Computed values

monoclinic C6H6Cl2FeN2S2 in C2/c, no. 15 | r2SCAN+rVV10 | shear modulus 6.9 GPa | E 18.6 GPa | Poisson ratio (ν) 0.34 | density ρ 2.11 g/cm³ | bulk modulus 18.7 GPa | universal elastic anisotropy index 5.0
monoclinic Sr3CaAu in Cm, no. 8 | r²SCAN | plasma energy 1.70 eV | root-mean-square Fermi velocity 2.31 ×10⁵ m/s | interconnect figure of merit ρλ 44.8 ×10⁻¹⁶ Ω m² | ħω_p,min 1.47 eV | largest intraband plasma frequency 1.89 eV | ρ_0λ along the best axis 39.6 ×10⁻¹⁶ Ω m²
orthorhombic Ti6MoZn5 in Cmmm, no. 65 | r²SCAN | plasma energy 2.49 eV | root-mean-square Fermi velocity 2.12 ×10⁵ m/s | interconnect figure of merit ρλ 17.7 ×10⁻¹⁶ Ω m² | ħω_p,min 1.84 eV | largest intraband plasma frequency 2.95 eV | ρ_0λ along the best axis 12.9 ×10⁻¹⁶ Ω m²
orthorhombic Na4SrBr6 in Cmcm, no. 63 | r2SCAN+rVV10 shifted to the HSE06 gap | n(0) 1.74 | clamped-ion dielectric permittivity ε(∞) 3.01 | index of refraction at 589 nm 1.77 | long-wavelength birefringence 0.013 | optical birefringence at 589 nm 0.013 | V_d 36
Ta8Nb in I4/mmm | r²SCAN | mean Bader atomic volume of tantalum 18.2 Å³ | mean Bader atomic volume of niobium 17.0 Å³
orthorhombic Ba3Nb2O7 in Cmmm, no. 65 | r2SCAN+rVV10 | wavelength of the dip in R(λ) 540 nm | reflectance R(λ_dip) 2 %
triclinic CsCuInP6O18 in P-1, no. 2 | r2SCAN+U | magnetisation μ_0M 0.029 T
tetragonal Zn2SnGeN4 in I-4, no. 82 | r2SCAN shifted to the HSE06 gap | ordinary refractive index at 589 nm 2.68 | refractive index for 589 nm light polarised parallel to the c-axis 2.69
tetragonal Cs3Cd2Br2Cl5 in I4/mmm, no. 139 | r2SCAN with spin–orbit coupling | r2SCAN E_g w/ SOC 2.92 eV
orthorhombic YAg5Ga7 in Imm2, no. 44 | r²SCAN | perceptual lightness L* 86 | a* coordinate in CIELAB color space 1 | colour coordinate b* 1 | chroma C* 2
monoclinic Ag3IBr6 in P21, no. 4 | r2SCAN+rVV10 | computed lowest direct energy gap with spin–orbit effects 0.91 eV
tetragonal Zn2PAt in I-42d, no. 122 | r2SCAN+rVV10 | EFG tensor eigenvalue V_zz for Zn -14.2 ×10²¹ V/m² | asymmetry parameter η of the Zn EFG tensor 0.33 | size of the Zn NMR quadrupolar coupling C_Q 41.9 MHz | frequency of the uppermost Zn NQR line 12.3 MHz | EFG tensor eigenvalue V_zz for P 0.54 ×10²¹ V/m² | asymmetry parameter η of the P EFG tensor 0.00
tetragonal CaIn2Ga2 in I4/mmm, no. 139 | r²SCAN | mean Bader atomic volume of calcium 16.4 Å³ | mean Bader atomic volume of indium 26.5 Å³ | mean Bader atomic volume of gallium 24.6 Å³
tetragonal Pd5Au4Zn in P4/mmm, no. 123 | r²SCAN | shear modulus 38.5 GPa | E 107 GPa | Poisson ratio (ν) 0.39 | density ρ 14.6 g/cm³ | bulk modulus 166 GPa | universal elastic anisotropy index 3.5
hexagonal BaPd2Ag3 in P6/mmm, no. 191 | r²SCAN | mean Bader atomic volume of barium 25.5 Å³ | mean Bader atomic volume of palladium 20.0 Å³ | mean Bader atomic volume of silver 20.2 Å³
hexagonal Gd5CuBi3 in P63/mcm, no. 193 | r2SCAN+rVV10 | Cu local moment 0.14 Bohr magnetons | Bi local moment -0.15 Bohr magnetons